Simulation summary

- reaction Ru(tmm)(CO)3* → Ru(CO)3* + tmm* on Ru(10-15) precovered with 2.4 tmm per nm², 1.69 nm² cell, tmm: trimethylenemethane: r²SCAN+rVV10//rev-vdW-DF2 (remark: the same calculation in rev-vdW-DF2 missed its lab check on clean surfaces' barriers; a ligand is bound by another atom than usual; the barrier may be far too high, as the path may not begin at the reactant's lowest pose) activation energy (E<sub>a</sub>) relative to the adsorbed reactant state 0.65 eV